First-principles data

crystal; symmetry; case; functional; result
alpha-ReCsO4(001) surface; -; 14.7 Å film; HSE06@PBE; computed band gap 5.85 eV
TlNa2As(010) surface; P21/m; 6.8 Å film; r²SCAN+D4; electron affinity 2.74 eV